First-principles data

r2SCAN+rVV10 gives an O atom (bonded to N, and to Hf of the surface) of intact adsorbed Co(CO)3(NO) on surface-hydroxylated m-HfO2(-111) (2.3 OH_t and 2.3 OH_br per nm²) (0.76 nm⁻² coverage) (remark: a bond of the surface opens) a bond length O-N of 1.20 Å, a bond length O-Hf (to the surface) of 2.52 Å and a height above the adsorbate-free surface's top heavy atom of 0.7 Å.